Task: estimate the HSE result for the (001) surface of cobalt phosphoselenide in Pbca, no. 61 (11.1 Å thin film).
Answer: electron affinity 4.24 eV

Q: What does HSE give for the (001) surface of TlHgCl<sub>3</sub> in Pnma, no. 62 (13.9 Å thin film)?
A: The E<sub>vac</sub> − E<sub>VBM</sub> is 6.95 eV.